DFT results

When Br3FeLi (space group Ama2) is calculated with r2SCAN+U+rVV10, the electron band mass is 3.10 m0.
We ran r2SCAN+U on SrCaMn(PO4)2 (space group P-1) and found that its electron band mass is 0.56 m0.
We ran r2SCAN+U+rVV10 on Cl9Fe2K3Tl (space group Cm) and found that its electron band mass is 3.40 m0.
We ran r2SCAN+U on La3Ga2CrO9 (space group P-3m1) and found that its electron band mass is 0.66 m0.
We ran r²SCAN on AuMnS2Tl (space group Cmme) and found that its electron band mass is 0.34 m0.
We ran r2SCAN+U on Na2NiPtO4 (space group P2/m) and found that its electron band mass is 1.10 m0.
When Br2GeLu2 (space group R-3m) is calculated with r2SCAN+rVV10, the electron band mass is 0.34 m0.
When Fe2O3Se2Sm2 (space group I4/mmm) is calculated with r²SCAN, the electron band mass is 18.00 m0.
We ran r²SCAN on HfInO6Ru (space group P42nm) and found that its electron band mass is 1.60 m0.
We ran r²SCAN on wurtz-stannite CdGeLi2S4 and found that its electron band mass is 0.31 m0.
When Dy3S8ScTl4 (space group R-3m) is calculated with r2SCAN+rVV10, the electron band mass is 0.93 m0.
We ran r2SCAN+U on vanadium oxydifluoride (VOF2) (space group Cc) and found that its electron band mass is 2.30 m0.
When vanadium(II) bromide (VBr2) (space group P-3m1) is calculated with r2SCAN+U+rVV10, the electron band mass is 3.50 m0.
We ran r2SCAN+rVV10 on La2S6Tl3U (space group C2/m) and found that its electron band mass is 1.60 m0.
We ran r2SCAN+rVV10 on BeInCl3 (space group C2/m) and found that its electron band mass is 0.53 m0.
When Ga10O19Si2 (space group Cmc21) is calculated with r²SCAN, the electron band mass is 0.35 m0.
We ran r²SCAN on Cr5RbSe8 (space group C2/m) and found that its electron band mass is 1.50 m0.
When RbCeZnS3 (space group Cmcm) is calculated with r2SCAN+rVV10, the electron band mass is 14.00 m0.
We ran r2SCAN+rVV10 on BaSb2Sr2 (space group P-3m1) and found that its electron band mass is 0.67 m0.
We ran r²SCAN on Pb3Al2F12 (space group P21/c) and found that its electron band mass is 1.40 m0.
We ran r2SCAN+rVV10 on Br8Cs3TlZn2 (space group P-3m1) and found that its electron band mass is 0.46 m0.
We ran r2SCAN+rVV10 on CsCdPuTe3 (space group Cmcm) and found that its electron band mass is 4.50 m0.
When Ce4MnBr5 (space group C2/m) is calculated with r2SCAN+rVV10, the electron band mass is 6.20 m0.
When beta-indium monoselenide is calculated with r2SCAN+rVV10, the electron band mass is 0.13 m0. Measurements on InSe (phase not stated) find an electron mass of 0.143 m_e.